First-principles data

When HgAs<sub>2</sub>O<sub>6</sub> (P-31m, No. 162) (+2.25% equibiaxial strain in (0001), other strain components zero) is calculated with PBEsol (remark: doubtful), the mean electronic relative permittivity is 5.461 and the long-wavelength refractive index (mean over directions) is 2.337. We ran PBEsol on InCuNiSn (F-43m, No. 216) (lattice fixed to that of AuCuNiSn) and found that its mean distance to the nearest neighbour is 2.698 Å and its mean distance from the In site to its 8 nearest neighbours is 2.698 Å.